DFT results

- α-quartz germania in P3121, F–Al defect pair (FO–AlGe), charge +1, spin 1/2, about C1 symmetry, nucleus: Ge with 4 O at 1.72 to 1.84 Å, 1.84 Å from the atom with the most spin: HSE06 (remark: HSE06, which gave the structure, may spread the hole too far) e²qQ/h of ⁷³Ge -53.4 MHz, η_EFG 0.19, integrated spin magnetization in the atom's Voronoi volume -0.009 electrons, site-projected net spin of s character (PAW sphere) -0.004 electrons, local p-channel spin population (PAW-sphere projection) -0.012 electrons, integrated d spin density inside the atomic PAW sphere 0.002 electrons
- A-type lanthana, Y–Ge defect pair (YLa–GeLa), charge 0, spin 1/2, about Cs symmetry, nucleus: Ge with 4 O at 1.88 to 1.93 Å, part of the defect and with the most spin: PBEsol on HSE06 geometries (remark: this charge is never the stable one) e²qQ/h of ⁷³Ge 17.4 MHz, integrated spin magnetization in the atom's Voronoi volume 0.394 electrons